First-principles data

## LiLuMnO₃ [Cmcm]
r²SCAN+U results
quadrupole coupling size (Lu): 3591 MHz
highest NQR line (Lu): 700 MHz
field gradient Vzz (Mn): -5.92 ×10²¹ V/m²
field gradient's asymmetry (Mn): 0.18
quadrupole coupling size (Mn): 47.2 MHz
highest NQR line (Mn): 14.1 MHz

## Ca₂CoGa₆ [P3̄m1]
r2SCAN results
quadrupole coupling size (Co): 28.0 MHz
highest NQR line (Co): 5.99 MHz
field gradient Vzz (Ga): -5.99 ×10²¹ V/m²
field gradient's asymmetry (Ga): 0.20
quadrupole coupling size (Ga): 24.8 MHz
highest NQR line (Ga): 12.5 MHz

## CoTa₂S₅ [Cmcm]
r²SCAN+rVV10 results
quadrupole coupling size (Ta): 689 MHz
highest NQR line (Ta): 139 MHz

## Bi₂PdZrO₆ [C2]
r2SCAN results
quadrupole coupling size (Zr): 30.0 MHz
highest NQR line (Zr): 8.09 MHz

## Mg₄CoIn [Immm]
r2SCAN results
quadrupole coupling size (In): 124 MHz
highest NQR line (In): 20.0 MHz

## UTcNi₂ [P4/mmm]
r2SCAN results
quadrupole coupling size (Ni): 19.4 MHz
highest NQR line (Ni): 9.78 MHz

## Y₂CoNiZn [Imm2]
r2SCAN results
quadrupole coupling size (Zn): 20.9 MHz
highest NQR line (Zn): 5.78 MHz

## NaLaI₄ [P2/m]
r²SCAN+rVV10 results
quadrupole coupling size (La): 34.8 MHz
highest NQR line (La): 7.34 MHz

## Ac₂ZnMnO₆ [C2/m]
r²SCAN+U results
quadrupole coupling size (Mn): 0.951 MHz
highest NQR line (Mn): 0.274 MHz
field gradient Vzz (Ac): -6.59 ×10²¹ V/m²
field gradient's asymmetry (Ac): 0.95

## Tl₂AgAsCl₆ [I4/m]
r²SCAN+rVV10 results
quadrupole coupling size (As): 1.91 MHz
highest NQR line (As): 0.953 MHz

## Mg₃BN₃ (magnesium boronitride) [P6₃/m]
r2SCAN results
quadrupole coupling size (B): 2.35 MHz
highest NQR line (B): 1.18 MHz
field gradient Vzz (N): -2.58 ×10²¹ V/m²
field gradient's asymmetry (N): 0.64
quadrupole coupling size (N): 1.28 MHz
highest NQR line (N): 1.16 MHz

## Ti₂MnGa₂ [P4/mbm]
r2SCAN results
quadrupole coupling size (Mn): 22.2 MHz
highest NQR line (Mn): 6.66 MHz
field gradient Vzz (Ga): 1.70 ×10²¹ V/m²
field gradient's asymmetry (Ga): 0.66
quadrupole coupling size (Ga): 7.04 MHz
highest NQR line (Ga): 3.76 MHz

## CaCo₂Ga [R3̄m]
r2SCAN results
quadrupole coupling size (Co): 21.6 MHz
highest NQR line (Co): 4.64 MHz
field gradient Vzz (Ga): 15.2 ×10²¹ V/m²
field gradient's asymmetry (Ga): 0.00
quadrupole coupling size (Ga): 62.8 MHz
highest NQR line (Ga): 31.4 MHz

## RbGaMo₂O₈ [P3̄m1]
r2SCAN results
quadrupole coupling size (Ga): 1.71 MHz
highest NQR line (Ga): 0.856 MHz
field gradient Vzz (Mo): 2.38 ×10²¹ V/m²
field gradient's asymmetry (Mo): 0.00
quadrupole coupling size (Mo): 1.27 MHz
highest NQR line (Mo): 0.380 MHz

## ScNbRu₂ [P4/mmm]
r2SCAN results
quadrupole coupling size (Nb): 1.94 MHz
highest NQR line (Nb): 0.323 MHz
field gradient Vzz (Ru): 0.25 ×10²¹ V/m²
field gradient's asymmetry (Ru): 0.00
quadrupole coupling size (Ru): 2.74 MHz
highest NQR line (Ru): 0.823 MHz

## C₁₇H₁₃F₄NOS [P1̄]
r²SCAN+rVV10 results
quadrupole coupling size (N): 4.56 MHz
highest NQR line (N): 3.58 MHz
field gradient Vzz (S): -24.8 ×10²¹ V/m²
field gradient's asymmetry (S): 0.78
quadrupole coupling size (S): 41.6 MHz
highest NQR line (S): 22.8 MHz

## ZrGaAl [P-6m2]
r2SCAN results
quadrupole coupling size (Ga): 8.67 MHz
highest NQR line (Ga): 4.34 MHz
field gradient Vzz (Al): 0.60 ×10²¹ V/m²
field gradient's asymmetry (Al): 0.00
quadrupole coupling size (Al): 2.12 MHz
highest NQR line (Al): 0.636 MHz

## Zr₆PdSb₂ [P6̄2m]
r2SCAN results
quadrupole coupling size (Sb): 26.1 MHz
highest NQR line (Sb): 7.83 MHz

## CsCuGaF6 [Imma]
r²SCAN+U results
quadrupole coupling size (Cu): 158 MHz
highest NQR line (Cu): 78.8 MHz
field gradient Vzz (Ga): 5.41 ×10²¹ V/m²
field gradient's asymmetry (Ga): 0.06
quadrupole coupling size (Ga): 22.4 MHz
highest NQR line (Ga): 11.2 MHz

## Y5Ru2Sb [I4/mcm]
r2SCAN results
quadrupole coupling size (Sb): 3.33 MHz
highest NQR line (Sb): 0.998 MHz

## Zr4InSi [P4/mcc]
r2SCAN results
quadrupole coupling size (In): 152 MHz
highest NQR line (In): 25.3 MHz
field gradient Vzz (Si): 5.07 ×10²¹ V/m²
field gradient's asymmetry (Si): 0.00

## SrNiCuAl₅ [Imm2]
r2SCAN results
quadrupole coupling size (Ni): 4.37 MHz
highest NQR line (Ni): 2.51 MHz
field gradient Vzz (Cu): 0.54 ×10²¹ V/m²
field gradient's asymmetry (Cu): 0.52
quadrupole coupling size (Cu): 2.89 MHz
highest NQR line (Cu): 1.51 MHz

## CaHf2TeO8 [Cmmm]
r2SCAN results
quadrupole coupling size (Hf): 1433 MHz
highest NQR line (Hf): 305 MHz
field gradient Vzz (Te): 6.47 ×10²¹ V/m²
field gradient's asymmetry (Te): 0.46

## ScMo₂O₇F [P2/c]
r2SCAN results
quadrupole coupling size (Mo): 5.48 MHz
highest NQR line (Mo): 1.51 MHz
field gradient Vzz (F): 5.91 ×10²¹ V/m²
field gradient's asymmetry (F): 0.03